First-principles data

r2SCAN predicts that near-interfacial V_O defect containing 2 added F atoms, a-HfO$_{2}$ on a-In$_{2}$O$_{3}$ (1.3 Å from interface 1 on the amorphous In$_{2}$O$_{3}$ side) (remark: one site in one model; a nearby site is lower; a lower state of another sort isn't counted; a lower structure may be missing; not checked against measurements) has an interstitial-F binding energy (positive if bound) relative to 2 separate F_i 5.8 Å into amorphous In$_{2}$O$_{3}$, Fermi energy at the a-In$_{2}$O$_{3}$ VBM of 1.23 eV.